Simulation summary

* AuGaLaMg (space group F-43m): DFT (PBEsol) (remark: doubtful) N(E) within ~0.2 eV of EF 0.465 states/eV per atom
* B2InP3 (space group P3m1): HISS V/N 15.7 Å³ per atom
* AlAuF6 (space group R-3), constrained to the CuAlF6 lattice: SOGGA11 (remark: doubtful: a missing or small moment may come from starting with too little spin, or none) N(E) within ~0.2 eV of EF 1.315 states/eV per atom
* CdSiSr (space group P6_3/mmc), constrained to the SrZnSi lattice: DFT (PBEsol) N(E) within ~0.2 eV of EF 0.344 states/eV per atom
* CrF5Li2O (space group Cm), constrained to the Li2MoOF5 lattice: DFT (PBEsol) (remark: without LO-TO splitting) highest phonon wavenumber at q = 0 (without LO–TO splitting) 1008 cm^-1
* Zr2Ti3Ir (space group R-3m): LDA (VWN) calculated Eg 0.00 eV
* GeIn2N4Zn (space group I-42m): DFT-LDA (remark: without LO-TO splitting) highest phonon wavenumber at q = 0 (without LO–TO splitting) 686 cm^-1
* CsCl-type MnPd, -1% equibiaxial strain in (110): PET-OMat-S (machine-learned potential) (remark: not the ground state; without LO-TO splitting) highest phonon wavenumber at q = 0 (without LO–TO splitting) 208 cm^-1
* Li3TaO4 (space group C2/m), -3% biaxial strain in the (001) plane, other dimensions held: DFT (PBEsol) ΔE vs. the undeformed cell 16.12 meV/atom, average in-plane stress (σxx + σyy)/2 (tensile > 0) -9.322 GPa
* B3Ca5FO9 (space group Cm), at 2 gigapascals: HSE06 hybrid DFT calculated smallest direct gap 6.170 eV
* AlGa4InSb6 (space group P3m1): r2SCAN meta-GGA calculated Eg 0.21 eV
* H2In2O2SSe (space group Pm): DFT (PBEsol) (remark: doubtful) hole effective mass (harmonic mean over directions) 0.447 m_e
* SnSi5C6 (space group C222): r2SCAN meta-GGA cell parameter a 4.471 Å, cell length b 13.38 Å, lattice parameter c 4.470 Å, calculated density 4.113 g cm⁻³, nearest-neighbor distance averaged over all atoms 1.913 Å
* Cl2V (space group C2/m), +3% shear deformation between [010] and [001]: rVV10 maximum zone-centre phonon frequency ω_max of the modelled cell 303.4 cm^-1, largest local magnetic moment (spin contribution) 2.464 μ_B, ΔE vs. the undeformed cell 0.532 meV/atom, τ 0.270 GPa
* Ca2HgSi (space group Fm-3m): DFT-LDA longitudinal wave velocity of the polycrystalline aggregate 4.216 km s⁻¹, transverse wave speed cT in a polycrystalline solid 2.473 km s⁻¹, elastic Debye temperature θD 286.6 K
* BaAgZn2 (space group R-3m): HISS+SOC N(E) within ~0.2 eV of EF 0.471 states/eV per atom, average electron speed at the Fermi level 6.917 10⁵ m/s